Simulation summary

- monoclinic Al8P3As2Sb3 in Cm, No. 8, substitutional Si impurity at the As site (Si(As)) (site 1 of 2), 1 out of 4: r2SCAN meta-GGA ΔE_sub 2.03 eV